{"formula": "interstitial H in amorphous In-W-Zn oxide (In:W:Zn = 3:1:2)", "case": "155-atom sample no. 2, Fermi level at the conduction band minimum, against ½H2", "xc": "DFT-HSE06", "remark": "a learned potential made the glass; the activation energy is too high, to judge by measurements on In-Ga-Zn oxides", "E_f + E_m (lowest formation energy, long-range migration barrier), q = +1 [eV]": 0.62}
{"formula": "hydrogen interstitial (H_i) in a-In-Ga-Zn-O with In:Ga:Zn = 3:1:2", "case": "structure 5, 168 atoms per cell, E_F = E_C, μ = ½E(H2)", "xc": "HSE06 (relaxed in HSE06)", "remark": "a learned potential made the glass; the activation energy is too high, to judge by measurements", "E_f + E_m (lowest formation energy, long-range migration barrier), q = +1 [eV]": 0.11}
{"formula": "hydrogen interstitial (H_i) in a-In-Ga-Zn-O with In:Ga:Zn = 1:2:1", "case": "structure 8, 171 atoms per cell, E_F = E_C, μ = ½E(H2)", "xc": "DFT-r2SCAN", "remark": "a learned potential made the glass; the activation energy is too high, to judge by measurements", "E_f + E_m (lowest formation energy, long-range migration barrier), q = +1 [eV]": 0.20}
{"formula": "hydrogen interstitial (H_i) in a-In-Al-Zn-O with In:Al:Zn = 3:1:2", "case": "structure 2, 154 atoms per cell, E_F = E_C, μ = ½E(H2)", "xc": "DD-PBE0", "remark": "a learned potential made the glass; the activation energy is too high, to judge by measurements on In-Ga-Zn oxides", "E_f + E_m (lowest formation energy, long-range migration barrier), q = +1 [eV]": 0.62}
{"formula": "interstitial hydrogen in amorphous indium zinc oxide (In:Zn = 1:3)", "case": "structure 4, 153 atoms per cell, E_F = E_C, μ = ½E(H2)", "xc": "DD-PBE0", "remark": "a learned potential made the glass; the activation energy is too high, to judge by measurements", "E_f + E_m (lowest formation energy, long-range migration barrier), q = +1 [eV]": 0.45}
{"formula": "hydrogen interstitial (H_i) in a-In-Ga-Zn-O with In:Ga:Zn = 5:1:6", "case": "structure 2, 162 atoms per cell, E_F = E_C, μ = ½E(H2)", "xc": "DFT-HSE06", "remark": "a learned potential made the glass; the activation energy is too high, to judge by measurements", "E_f + E_m (lowest formation energy, long-range migration barrier), q = +1 [eV]": -0.18}
{"formula": "interstitial hydrogen in amorphous indium tin oxide (In:Sn = 9:1)", "case": "structure 4, 153 atoms per cell, E_F = E_C, μ = ½E(H2)", "xc": "HSE06 (relaxed in HSE06)", "remark": "a learned potential made the glass; the activation energy is too high, to judge by measurements on In-Ga-Zn oxides", "E_f + E_m (lowest formation energy, long-range migration barrier), q = +1 [eV]": -0.23}
{"formula": "low-density a-InGaZnO4 (5.53 g/cm³) with interstitial H", "case": "structure 1, 168 atoms per cell, E_F = E_C, μ = ½E(H2)", "xc": "DFT-r2SCAN", "remark": "a learned potential made the glass; the activation energy is too high, to judge by measurements", "E_f + E_m (lowest formation energy, long-range migration barrier), q = +1 [eV]": 0.17}